First-principles data

r2SCAN meta-GGA run on Mg3(SO4)2(OH)2 in P43212 finished: density = 2.77 g/cc, formation energy ΔEcp relative to the most competing phases = -25 meV per atom, crystal binding energy relative to isolated atoms = 4.67 eV/atom
HSE06 hybrid DFT run on Ba5Nb2O9 in I4/mmm finished: net magnetization = 0.00 Bohr magnetons per atom